Simulation summary

Q: What does HSE06 give for tetragonal Hf<sub>3</sub>Nb<sub>2</sub>C<sub>3</sub>N<sub>2</sub> [I4/mmm]?
A: The computed band gap is 0.0 eV.

Task: estimate the r2SCAN result for Nb10Mo [C2/m].
Answer: DOS near E<sub>F</sub> (about ±0.4 eV) 1.264 states/eV per atom